Computed values

| crystal | space group | functional | result | lab value |
|---|---|---|---|---|
| Sr$_2$CoScPO$_3$ | P4/nmm, #129 | HSE06 | maximum magnitude of the atomic-sphere moment μ(Co) 0.90 μ_B | - |
| BaPb$_2$MnBr$_8$ | P2/m, #10 | HSE06 | maximum magnitude of the atomic-sphere moment μ(Mn) 4.57 μ_B | - |
| rhombohedral KZn2UCl8 | R-3, #148 | HSE06 | maximum magnitude of the atomic-sphere moment μ(U) 2.73 μ_B | - |
| Cs3MnBr7 | P4/mbm | HSE06 | maximum magnitude of the atomic-sphere moment μ(Mn) 3.55 μ_B | - |
| K$_2$Co(SO$_4$)$_2$·6H$_2$O | P2$_1$/c, #14 | HSE06 | maximum magnitude of the atomic-sphere moment μ(Co) 2.64 μ_B | - |
| BiNi2ScO6 | R3 | HSE06 | maximum magnitude of the atomic-sphere moment μ(Ni) 1.70 μ_B | - |
| K$_3$AgCu$_2$F$_9$ | P$\bar{3}$m1, #164 | HSE06 | maximum magnitude of the atomic-sphere moment μ(Cu) 0.89 μ_B; maximum magnitude of the atomic-sphere moment μ(Ag) 0.43 μ_B; maximum magnitude of the atomic-sphere moment μ(F) 0.11 μ_B | - |
| Ca$_2$FeRhO$_6$ | P$\bar{1}$, #2 | HSE06 | maximum magnitude of the atomic-sphere moment μ(Fe) 3.95 μ_B; maximum magnitude of the atomic-sphere moment μ(Rh) 0.99 μ_B; maximum magnitude of the atomic-sphere moment μ(O) 0.21 μ_B | - |
| CaCrAs$_2$O$_7$ | P2$_1$/c, #14 | HSE06 | maximum magnitude of the atomic-sphere moment μ(Cr) 3.11 μ_B | - |
| CaMn2O4 | Fddd | HSE06 | maximum magnitude of the atomic-sphere moment μ(Mn) 3.30 μ_B | CaMn2O4 (orthorhombic, Pbcm): ordered moment 3.6 μB (for Mn, 4.2 K) |
| manaksite (KNaMnSi$_4$O$_{10}$) | - | HSE06 | maximum magnitude of the atomic-sphere moment μ(Mn) 4.17 μ_B | - |
| Cs$_2$TlMo$_3$F$_{12}$ | C2/m, #12 | HSE06 | maximum magnitude of the atomic-sphere moment μ(Mo) 1.70 μ_B | - |